{"compound": "Cs2WO4", "space_group": "Pnma", "method": "HSE06", "energy of formation [eV per atom]": -2.20}
{"compound": "tetragonal YOCl", "method": "r²SCAN+rVV10", "shear modulus [GPa]": 42, "Young's modulus [GPa]": 108}
{"compound": "Ra2HfWO6", "space_group": "I4/mmm", "method": "r²SCAN+U", "energy of formation [eV per atom]": -3.08}
{"compound": "KFeO2", "space_group": "I-4", "method": "r²SCAN+U", "density [g/cm³]": 3.31, "energy above competing phases [meV/atom]": 81}
{"compound": "Rb2PdH4", "space_group": "P42/mnm", "method": "HSE06", "net moment [μB per atom]": 0.00}
{"compound": "Ba2TeCl3", "space_group": "P1", "method": "r²SCAN+rVV10", "net moment [μB per atom]": 0.00}
{"compound": "LiCr2O4", "space_group": "P2/m", "method": "r²SCAN+U", "volume [Å³ per atom]": 8.9}
{"compound": "CuPF6", "space_group": "R-3", "method": "r2SCAN", "volume [Å³ per atom]": 11.7}
{"compound": "Nb2WB6", "space_group": "P6/mmm", "method": "r2SCAN", "net moment [μB per atom]": 0.00}
{"compound": "AuSbF8", "space_group": "P-1", "method": "r²SCAN+D4", "lattice energy [kJ/mol]": 85.9}
{"compound": "LiAgAl2S4", "space_group": "Pmn21", "method": "r2SCAN", "density [g/cm³]": 3.01, "cohesive energy [eV/atom]": 4.11}
{"compound": "Ca2NiO4", "space_group": "I4/mmm", "method": "r2SCAN", "energy of formation [eV per atom]": -2.23}
{"compound": "BeCO3", "space_group": "P3121", "system": "gap: HSE06", "method": "the Bethe-Salpeter equation (on r²SCAN's bands)", "binding energy of the lowest singlet exciton by the Bethe-Salpeter equation [eV]": 3.297, "height of the first bright exciton above the lowest singlet [meV]": 1389, "total oscillator strength of the first bright exciton [per nm³]": 0.26, "best-polarised oscillator strength of the first bright exciton [per nm³]": 0.8, "height of the lowest singlet exciton above the lowest triplet [meV]": 328.5}
{"compound": "MgMnNi4", "space_group": "F-43m", "method": "r2SCAN", "volume [Å³ per atom]": 12.4}
{"compound": "Rb2LiTaO4", "space_group": "P2/c", "method": "HSE06", "calculated least direct gap [eV]": 5.44}
{"compound": "Tl2BrCl", "space_group": "R-3m", "system": "start: r²SCAN", "method": "GW (G0W0@r²SCAN)", "calculated band gap [eV]": 3.91}
{"compound": "ilmenite-type CaPbO3", "method": "PBE", "density [g/cm³]": 6.55, "energy above competing phases [meV/atom]": -19, "cohesive energy [eV/atom]": 4.60}
{"compound": "Eu2C6HS", "space_group": "P3m1", "method": "r2SCAN", "density [g/cm³]": 5.21, "energy above competing phases [meV/atom]": 28, "cohesive energy [eV/atom]": 6.14, "states at Fermi level [per eV per atom]": 0.18}
{"compound": "cubic perovskite CsCdBr3", "method": "r2SCAN", "shear modulus [GPa]": 14, "Young's modulus [GPa]": 37, "measured": "CsCdBr3 (P63/mmc): shear modulus = 4.5 GPa (G44 = G55, approximate)"}
{"compound": "K2HP3O9", "space_group": "P1", "method": "DD-r²SCANH", "excess of the least direct gap over the band gap by DD-r2SCANH [eV]": 0.00}
{"compound": "KAu2I3", "space_group": "C2/m", "method": "r²SCAN+rVV10", "energy of formation [eV per atom]": -0.53}
{"compound": "CaAuSn", "space_group": "Imm2", "method": "PBE", "energy of formation [eV per atom]": -0.73}
{"compound": "KScW2O8", "space_group": "P2/c", "method": "HSE06", "calculated least direct gap [eV]": 4.76}
{"compound": "Li8GdAg", "space_group": "C2/m", "method": "r2SCAN", "energy of formation [eV per atom]": -0.02}